DFT results

compound, symmetry, case, theory, result
trigonal RbMgSbI₆, P312, -, DFT-PBEsol, lowest optical phonon at the zone centre (negative if imaginary) 21.21 cm⁻¹; mean electronic relative permittivity 4.373; long-wavelength refractive index (mean over directions) 2.091; birefringence (extraordinary less ordinary index) -0.319
Hf2TaIn, P4/mmm, -, PET-OMat-S (machine-learned potential), lowest optical phonon at the zone centre (negative if imaginary) 104.2 cm⁻¹
tetragonal CuYGeS₄, I4̄, -, DFT-PBEsol, lowest optical phonon at the zone centre (negative if imaginary) 58.66 cm⁻¹
tetragonal TiPd₂, I4/mmm, +3% uniaxial deformation along [100], vdW-DF2, lowest optical phonon at the zone centre (negative if imaginary) 110.8 cm⁻¹